With r²SCAN, we obtain for SrAl$_2$C$_2$ (space group No. 164) an aluminum 3p occupation number per atom of 1.7, a carbon 2p occupation number per atom of 3.9 and a mean energy of the filled carbon 2p states measured from the valence band edge of -2.25 eV.
Calculations on YbZr$_2$H$_7$ (space group No. 107) with r²SCAN yield a hydrogen 1s occupation number per atom of 1.1 and a band center ε_1s − E$_F$ of occupied H states of -5.89 eV.
Calculations on CaLaIn (space group No. 156) with r²SCAN yield a lanthanum 5d occupation number per atom of 2.2, a band center ε_5d − E$_F$ of occupied La states of -1.32 eV, a lanthanum 4f occupation number per atom of 0.1, a band center ε_4f − E$_F$ of occupied La states of -0.66 eV, an indium 5s occupation number per atom of 1.3 and a band center ε_5s − E$_F$ of occupied In states of -5.15 eV.
Calculations on Bi$_2$CdZrO$_6$ (space group No. 146) with r²SCAN yield a zirconium 4d occupation number per atom of 1.8, a mean energy of the filled zirconium 4d states measured from the valence band edge of -3.10 eV, an oxygen 2p occupation number per atom of 5.0 and a mean energy of the filled oxygen 2p states measured from the valence band edge of -2.31 eV.
With r2SCAN+U, we obtain for Hg2Ni2SF6 (space group Fd-3m) a fluorine 2p occupation number per atom of 5.8 and a mean energy of the filled fluorine 2p states measured from the valence band edge of -2.91 eV.
Calculations on BaCo$_2$(PO$_4$)$_2$·H$_2$O (space group No. 5) with r2SCAN+U yield a phosphorus 3p occupation number per atom of 1.0, a mean energy of the filled phosphorus 3p states measured from the valence band edge of -5.43 eV, an oxygen 2p occupation number per atom of 5.1 and a mean energy of the filled oxygen 2p states measured from the valence band edge of -3.45 eV.
With r²SCAN, we obtain for AgBi6O4(AsO4)4 (space group P-1) an arsenic 4s occupation number per atom of 0.5, a mean energy of the filled arsenic 4s states measured from the valence band edge of -8.66 eV, an arsenic 4p occupation number per atom of 1.2, a mean energy of the filled arsenic 4p states measured from the valence band edge of -5.01 eV, an oxygen 2p occupation number per atom of 5.0 and a mean energy of the filled oxygen 2p states measured from the valence band edge of -2.74 eV.
Calculations on Ba3ScU2O9 (space group Cm) with r2SCAN+U yield a barium 5p occupation number per atom of 5.9, a mean energy of the filled barium 5p states measured from the valence band edge of -13.89 eV, a scandium 3d occupation number per atom of 1.2, a mean energy of the filled scandium 3d states measured from the valence band edge of -4.80 eV, a uranium 6d occupation number per atom of 1.6 and a mean energy of the filled uranium 6d states measured from the valence band edge of -5.40 eV.
Calculations on MoNi$_{12}$Zn$_3$ (space group No. 123) with r²SCAN yield a molybdenum 4d occupation number per atom of 5.4, a band center ε_4d − E$_F$ of occupied Mo states of -3.77 eV, a nickel 3d occupation number per atom of 8.9, a band center ε_3d − E$_F$ of occupied Ni states of -2.02 eV, a zinc 3d occupation number per atom of 10 and a band center ε_3d − E$_F$ of occupied Zn states of -7.27 eV.
Calculations on Zr$_6$Zn$_5$Sn (space group No. 71) with r²SCAN yield a zirconium 4d occupation number per atom of 3.5, a band center ε_4d − E$_F$ of occupied Zr states of -1.65 eV, a zinc 3d occupation number per atom of 9.9, a band center ε_3d − E$_F$ of occupied Zn states of -7.22 eV, a tin 5s occupation number per atom of 1.4 and a band center ε_5s − E$_F$ of occupied Sn states of -8.20 eV.
With r²SCAN, we obtain for Li$_2$ScSbSe$_4$ (space group No. 10) a scandium 3d occupation number per atom of 1.6, an antimony 5s occupation number per atom of 1.9, a mean energy of the filled antimony 5s states measured from the valence band edge of -8.31 eV, an antimony 5p occupation number per atom of 2.3, a selenium 4p occupation number per atom of 4.8 and a mean energy of the filled selenium 4p states measured from the valence band edge of -2.80 eV.
Calculations on K2Sm2IrO7 (space group R-3c) with r²SCAN yield an oxygen 2p occupation number per atom of 4.9 and a mean energy of the filled oxygen 2p states measured from the valence band edge of -2.21 eV.
With r²SCAN, we obtain for AgZn$_4$ (space group No. 71) a silver 4d occupation number per atom of 9.9, a band center ε_4d − E$_F$ of occupied Ag states of -5.65 eV, a zinc 3d occupation number per atom of 10 and a band center ε_3d − E$_F$ of occupied Zn states of -7.92 eV.
With r2SCAN+U, we obtain for TlNiO3 (space group P21/c) a thallium 6s occupation number per atom of 0.8, a mean energy of the filled thallium 6s states measured from the valence band edge of -5.61 eV, a thallium 6p occupation number per atom of 0.7, a mean energy of the filled thallium 6p states measured from the valence band edge of -3.60 eV, a nickel 3d occupation number per atom of 8.1 and a mean energy of the filled nickel 3d states measured from the valence band edge of -3.62 eV.
Calculations on C$_{17}$H$_{14}$ClN$_3$O$_4$ (space group No. 15) with r2SCAN+rVV10 yield a nitrogen 2p occupation number per atom of 3.6, a mean energy of the filled nitrogen 2p states measured from the valence band edge of -4.51 eV, a chlorine 3p occupation number per atom of 1.4 and a mean energy of the filled chlorine 3p states measured from the valence band edge of -7.78 eV.
Calculations on AlNaK$_2$Sb$_2$ (space group Ibam, #72) with r2SCAN+rVV10 yield a potassium 3p occupation number per atom of 6.0, a mean energy of the filled potassium 3p states measured from the valence band edge of -14.65 eV, an aluminum 3p occupation number per atom of 2.0, an antimony 5s occupation number per atom of 1.6, a mean energy of the filled antimony 5s states measured from the valence band edge of -8.31 eV and an antimony 5p occupation number per atom of 4.3.
With r2SCAN+U, we obtain for CeNi(BO$_3$)$_2$ (space group No. 148) a boron 2p occupation number per atom of 1.0, a mean energy of the filled boron 2p states measured from the valence band edge of -4.59 eV, an oxygen 2p occupation number per atom of 4.9 and a mean energy of the filled oxygen 2p states measured from the valence band edge of -2.96 eV.
With r2SCAN+rVV10, we obtain for Ca3PbCl8 (space group R-3m) a lead 6s occupation number per atom of 2.0, a mean energy of the filled lead 6s states measured from the valence band edge of -5.70 eV, a lead 6p occupation number per atom of 1.3, a chlorine 3p occupation number per atom of 5.7 and a mean energy of the filled chlorine 3p states measured from the valence band edge of -1.79 eV.
With r²SCAN, we obtain for Ag12Zn3In (space group P4/mmm) a silver 4d occupation number per atom of 9.9, a band center ε_4d − E$_F$ of occupied Ag states of -5.09 eV, a zinc 3d occupation number per atom of 10, a band center ε_3d − E$_F$ of occupied Zn states of -7.72 eV, an indium 5s occupation number per atom of 1.4 and a band center ε_5s − E$_F$ of occupied In states of -5.98 eV.
Calculations on Sc$_6$Ag$_5$Au (space group No. 65) with r²SCAN yield a scandium 3d occupation number per atom of 1.8, a band center ε_3d − E$_F$ of occupied Sc states of -1.87 eV, a silver 4d occupation number per atom of 9.7, a band center ε_4d − E$_F$ of occupied Ag states of -5.36 eV, a gold 5d occupation number per atom of 9.6 and a band center ε_5d − E$_F$ of occupied Au states of -5.23 eV.
With r²SCAN, we obtain for Y4Ta2Si3C3 (space group C2/c) an yttrium 4d occupation number per atom of 2.0, a tantalum 5d occupation number per atom of 3.8, a silicon 3p occupation number per atom of 2.9, a band center ε_3p − E$_F$ of occupied Si states of -3.22 eV, a carbon 2p occupation number per atom of 3.3 and a band center ε_2p − E$_F$ of occupied C states of -3.05 eV.
Calculations on Pt4AgBi (space group F-43m) with r²SCAN yield a bismuth 6p occupation number per atom of 2.7 and a band center ε_6p − E$_F$ of occupied Bi states of -4.70 eV.
Calculations on LaCuAl (space group No. 62) with r²SCAN yield a lanthanum 5d occupation number per atom of 2.5, a band center ε_5d − E$_F$ of occupied La states of -2.10 eV, a lanthanum 4f occupation number per atom of 0.2, a band center ε_4f − E$_F$ of occupied La states of -1.47 eV, a copper 3d occupation number per atom of 9.7 and a band center ε_3d − E$_F$ of occupied Cu states of -3.29 eV.
With r²SCAN, we obtain for Fe$_2$Ni$_6$Cu (space group No. 12) an iron 3d occupation number per atom of 6.6, a band center ε_3d − E$_F$ of occupied Fe states of -3.49 eV, a nickel 3d occupation number per atom of 8.8, a band center ε_3d − E$_F$ of occupied Ni states of -2.26 eV, a copper 3d occupation number per atom of 9.7 and a band center ε_3d − E$_F$ of occupied Cu states of -3.26 eV.
With r2SCAN+rVV10, we obtain for CoPd$_2$Te$_6$ (space group No. 162) a tellurium 5p occupation number per atom of 4.1 and a band center ε_5p − E$_F$ of occupied Te states of -3.44 eV.
Calculations on Sc2PtGe2 (space group P4/mbm) with r²SCAN yield a scandium 3d occupation number per atom of 1.9, a band center ε_3d − E$_F$ of occupied Sc states of -2.09 eV, a platinum 5d occupation number per atom of 8.9, a band center ε_5d − E$_F$ of occupied Pt states of -4.11 eV, a germanium 4s occupation number per atom of 1.4 and a band center ε_4s − E$_F$ of occupied Ge states of -9.65 eV.
With r2SCAN+rVV10, we obtain for Na$_2$BaPbSb$_2$ (space group No. 26) a barium 5p occupation number per atom of 6.0, a mean energy of the filled barium 5p states measured from the valence band edge of -14.11 eV, a lead 6s occupation number per atom of 1.8, a mean energy of the filled lead 6s states measured from the valence band edge of -8.57 eV, a lead 6p occupation number per atom of 2.5 and an antimony 5s occupation number per atom of 1.7.
Calculations on Ra$_2$CdSb$_2$ (space group No. 72) with r2SCAN+rVV10 yield a cadmium 4d occupation number per atom of 10, a mean energy of the filled cadmium 4d states measured from the valence band edge of -8.95 eV, an antimony 5s occupation number per atom of 1.8, a mean energy of the filled antimony 5s states measured from the valence band edge of -8.30 eV, an antimony 5p occupation number per atom of 4.8 and a mean energy of the filled antimony 5p states measured from the valence band edge of -1.37 eV.
With r2SCAN+U, we obtain for Ba2Cu2P2Te2O13 (space group C2/c) a tellurium 5s occupation number per atom of 1.4, a mean energy of the filled tellurium 5s states measured from the valence band edge of -8.20 eV, a tellurium 5p occupation number per atom of 1.9, a mean energy of the filled tellurium 5p states measured from the valence band edge of -4.36 eV, an oxygen 2p occupation number per atom of 5.1 and a mean energy of the filled oxygen 2p states measured from the valence band edge of -2.78 eV.
Calculations on C$_6$H$_3$Br$_3$O$_2$ (space group No. 19) with r2SCAN+rVV10 yield a carbon 2p occupation number per atom of 2.5, a mean energy of the filled carbon 2p states measured from the valence band edge of -5.49 eV, a hydrogen 1s occupation number per atom of 0.5, a mean energy of the filled hydrogen 1s states measured from the valence band edge of -7.46 eV, an oxygen 2p occupation number per atom of 4.6 and a mean energy of the filled oxygen 2p states measured from the valence band edge of -5.59 eV.
Calculations on CaAuO$_2$ (space group No. 12) with r²SCAN yield a gold 5d occupation number per atom of 9.1, a mean energy of the filled gold 5d states measured from the valence band edge of -3.42 eV, an oxygen 2p occupation number per atom of 5.1 and a mean energy of the filled oxygen 2p states measured from the valence band edge of -3.21 eV.
With r2SCAN+U+rVV10, we obtain for RhNiRbBr6 (space group P312) a rubidium 4p occupation number per atom of 6.0, a mean energy of the filled rubidium 4p states measured from the valence band edge of -10.00 eV, a nickel 3d occupation number per atom of 8.3, a mean energy of the filled nickel 3d states measured from the valence band edge of -3.61 eV, a rhodium 4d occupation number per atom of 7.8 and a mean energy of the filled rhodium 4d states measured from the valence band edge of -1.91 eV.